DFT results

HSE06 gives the (10-10) face of TiCoAl (P6_3/mmc) (7.2 Å film) a calculated band gap of 0.0 eV. HSE06 gives Mg4Co (C2/c) a calculated band gap of 0.0 eV. PBEsol predicts that Au8Zn2Sn (C2/m) has a shortest distance between two atoms of 2.675 Å. PBEsol gives a neutral Sb vacancy (next to 1 Co and 3 Fe) in Ti2FeCoSb2 (R3m) (24-atom cell, from the pure elements) a formation energy of 4.9 eV. PBEsol predicts that the (0001) face of Pt3AuSb8 (R-3) (7.5 Å film) has a work function of 4.7 eV. HSE06 gives Ce at the Ca position (CeCa) in CaAl2O4 (P2_1/m) (1 in 4) a calculated widest gap near the Fermi level of 3.110 eV, a calculated gap between filled and empty levels of 0.660 eV, a net spin moment of the cell of 2 μB and a largest spin moment on one atom of 1.076 μB. vdW-DF2 predicts that CrTiHfN3 (P3m1) (remark: not the ground state) has a density of states within about 0.4 eV of the Fermi level of 0.377 states/eV per atom, a spin polarisation near the Fermi level of -2.63 % and a largest spin moment on one atom of 2.422 μB. HSE06 gives CaMgHg2As2 (P1) a calculated band gap of 0.3 eV. PET-OMat-S (machine-learned potential) predicts that As at the Se position (AsSe) (site 3 of 4) in Cd5ZnS2Se4 (Cm) (1 in 12) has a substitution energy of 1.7 eV. HSE06 predicts that AgNb3O8 (Cm) has a lattice constant a of 13.07 Å, a lattice constant b of 3.808 Å, a lattice constant c of 7.315 Å and a β of the conventional cell of 106.4 °. PBEsol predicts that Ca at the Rb position (CaRb) in Rb2PdAgF6 (I4/mmm) (1 in 6) has a lattice constant a of 6.143 Å, a lattice constant c of 8.578 Å, a mean distance from the doped site to its 12 nearest neighbours of 2.754 Å and a change in volume per atom of 0.165 %. HISS predicts that neutral Rh on the Au site (RhAu) (site 2 of 2) in YRhAu2 (I-4m2) (32-atom cell) has a density of states within about 0.4 eV of the Fermi level of 0.324 states/eV per atom. HSE06 predicts that the (001) face of LaIr4Ge6 (I-42m) (8.9 Å film) (remark: doubtful: it includes the strain energy of another functional's geometry) has a surface energy of 1.3 J/m². EV93 predicts that a freestanding sheet of CoC4N2H4Cl2 (Cmmm) (2 layers) has a net magnetic moment of 0.2 μB per atom. TM gives the (100) face of IrCuZnGa (I-4m2) (5.7 Å film) (remark: doubtful: it includes the strain energy of another functional's geometry) a surface energy of 2.0 J/m². r2SCAN gives N at the S position (NS) (site 2 of 3) in Cd2STe (P3m1) (1 in 9) a lattice constant a of 4.337 Å, a lattice constant c of 21.57 Å, a mean distance from the doped site to its 4 nearest neighbours of 2.208 Å and a change in volume per atom of -2.949 %.